Calculated properties

CdZn4S5 [R3m, No. 160], (11-20) surface plane, 7.7 Å film by RPBE (remark: doubtful: it includes the strain energy of another functional's geometry) -> surface energy 0.21 J/m²
Cd3SeTe2 [Imm2, No. 44], (010) surface plane, 20.6 Å film by Stillinger-Weber (force field) -> surface energy 0.61 J/m²
α-germanium telluride [R3m, No. 160], (11-20) surface plane, 12.5 Å film by PET-OMAD-S (machine-learned potential) -> surface energy 0.34 J/m²
Sr2N (strontium subnitride) [R-3m, No. 166], (11-20) surface plane, 9.5 Å film by PBE (remark: doubtful: it includes the strain energy of another functional's geometry) -> surface energy 0.59 J/m²